DFT results

crystal; space group; functional; electronic dielectric constant; refractive index n; birefringence; reflectance R (hν < Eg); electronic polarizability [Å³ per formula unit]
Ba2CdTe3; Pnma; HSE; 6.34; 2.52; 0.026; 0.186; 34.3